Experimentally, KPdF3 (orthorhombic, GdFeO3 type, Pnma) has a density of 4.4 g/cm³ (calculated from X-ray cell). r2SCAN gives KPdF3 (Pm-3m) a density of 4.34 g/cm³, an energy above competing phases of -20 meV/atom and a cohesive energy of 3.64 eV/atom.

As measured, Th3Si2 (P4/mbm) has a density of 9.79 g/cm³ (X-ray). r2SCAN predicts that Th3Si2 (P4/mbm) has a density of 9.71 g/cm³, an energy above competing phases of -53 meV/atom, a cohesive energy of 6.11 eV/atom and a states at Fermi level of 0.81 per eV per atom.

r2SCAN predicts that CrH3 (R-3c) has a density of 2.87 g/cm³, an energy above competing phases of 97 meV/atom and a cohesive energy of 2.53 eV/atom.

r2SCAN gives NaMn2O3 (C2/m) a density of 4.75 g/cm³, a cohesive energy of 4.63 eV/atom and a states at Fermi level of 0.112 per eV per atom.